DFT results

Calculations on the gas-phase reaction AlBr2Cl → AlBrCl + Br with a collision-limit estimate on PBE0-D3(BJ) with Lindemann falloff (remark: not checked against measurements) yield a log10 of an upper bound on the rate constant in s⁻¹ (300 °C, in 100 Pa of N2) of -22.6.
With a collision-limit estimate on r2SCAN-D4//PBE0-D3(BJ) with Lindemann falloff, we obtain for the gas-phase reaction Sc(acac)3 → Sc(acac)2 + acac (acac: acetylacetonate) (remark: not checked against measurements) a log10 of an upper bound on the rate constant in s⁻¹ (300 °C, in 100 Pa of N2) of -18.0.
With a collision-limit estimate on CCSD(T)//PBE0-D3(BJ) with Lindemann falloff, we obtain for the gas-phase reaction WO2Cl → WOCl + O (remark: not checked against measurements) a log10 of an upper bound on the rate constant in s⁻¹ (300 °C, in 100 Pa of N2) of -47.8.
With transition-state theory on PBE0-D3(BJ) with Lindemann falloff, we obtain for the gas-phase reaction Al(MeCp)I2 → AlHI2 + cyclo[C(CH2)CHCHCHCH] (remark: the same calculation in ωB97M-V missed its lab check on main-group rates; the saddle lies below the separated products; a bond opens before this saddle, over an unknown barrier) a log10 of an upper bound on the rate constant in s⁻¹ (300 °C, in 100 Pa of N2) of -6.2.
Calculations on the gas-phase reaction NbCp(CO)4 → Nb(CO)4 + Cp with a collision-limit estimate on ωB97M(2)//PBE0-D3(BJ) with Lindemann falloff (remark: not checked against measurements) yield a log10 of an upper bound on the rate constant in s⁻¹ (300 °C, in 100 Pa of N2) of -23.3.
Calculations on the gas-phase reaction Co(acac)2 → Co(acac)(CH3) + CH3C(O)CHCO (acac: acetylacetonate) with transition-state theory on ωB97M(2)//PBE0-D3(BJ) with Lindemann falloff (remark: the same calculation in ωB97M-V missed its lab check on main-group rates; the saddle lies below the separated products; a bond opens before this saddle, over an unknown barrier) yield a log10 of an upper bound on the rate constant in s⁻¹ (300 °C, in 100 Pa of N2) of -8.0.
With a collision-limit estimate on PBE0-D3(BJ) with Lindemann falloff, we obtain for the gas-phase reaction cyclo[C(CH3)(SiH3)CHCHCHCH] → cyclo[C(SiH3)CHCHCHCH] + CH3 (remark: not checked against measurements) a log10 of an upper bound on the rate constant in s⁻¹ (300 °C, in 100 Pa of N2) of -7.4.
With a collision-limit estimate on PBE0-D3(BJ) with Lindemann falloff, we obtain for the gas-phase reaction AlH2(CH2CHCH2) → AlH2 + CH2CHCH2 (remark: not checked against measurements) a log10 of an upper bound on the rate constant in s⁻¹ (300 °C, in 100 Pa of N2) of -7.2.
With a collision-limit estimate on CCSD(T)//PBE0-D3(BJ) with Lindemann falloff, we obtain for the gas-phase reaction Pt(acac)2 → Pt(acac) + acac (acac: acetylacetonate) (remark: not checked against measurements) a log10 of an upper bound on the rate constant in s⁻¹ (300 °C, in 100 Pa of N2) of -20.3.
Calculations on the gas-phase reaction Rh2Cl2(CO)4 → Rh2Cl2(CO)3 + CO with a collision-limit estimate on CCSD(T)//PBE0-D3(BJ) with Lindemann falloff (remark: not checked against measurements) yield a log10 of an upper bound on the rate constant in s⁻¹ (300 °C, in 100 Pa of N2) of -0.5.
With a collision-limit estimate on ωB97M-V//PBE0-D3(BJ) with Lindemann falloff, we obtain for the gas-phase reaction MoO2 → MoO + O (remark: not checked against measurements) a log10 of an upper bound on the rate constant in s⁻¹ (300 °C, in 100 Pa of N2) of -45.7.
Calculations on the gas-phase reaction Ni(tmeda)Cl2 → NiCl2 + tmeda (tmeda: tetramethylethylenediamine) with a collision-limit estimate on ωB97M-V//PBE0-D3(BJ) with Lindemann falloff (remark: not checked against measurements; unsure, as CCSD(T) disagrees) yield a log10 of an upper bound on the rate constant in s⁻¹ (300 °C, in 100 Pa of N2) of -2.2.
With a collision-limit estimate on ωB97M(2)//PBE0-D3(BJ) with Lindemann falloff, we obtain for the gas-phase reaction CH3CH(CH3)NCCH2 → CH3CHCH3 + CH2CN (remark: not checked against measurements) a log10 of an upper bound on the rate constant in s⁻¹ (300 °C, in 100 Pa of N2) of -1.3.
With a collision-limit estimate on CCSD(T)//PBE0-D3(BJ) with Lindemann falloff, we obtain for the gas-phase reaction CH3CHCCCH2 → CH2CHCCCH2 + H (remark: not checked against measurements) a log10 of an upper bound on the rate constant in s⁻¹ (300 °C, in 100 Pa of N2) of -13.0.
With a collision-limit estimate on r2SCAN-D4//PBE0-D3(BJ) with Lindemann falloff, we obtain for the gas-phase reaction Al(N(CH3)2)(CH3)2 → Al(CH3N)(CH3)2 + CH3 (remark: not checked against measurements) a log10 of an upper bound on the rate constant in s⁻¹ (300 °C, in 100 Pa of N2) of -10.0.
With a collision-limit estimate on ωB97M-V//PBE0-D3(BJ) with Lindemann falloff, we obtain for the gas-phase reaction NO → N + O (remark: not checked against measurements; unsure, as CCSD(T) disagrees) a log10 of an upper bound on the rate constant in s⁻¹ (300 °C, in 100 Pa of N2) of -50.8.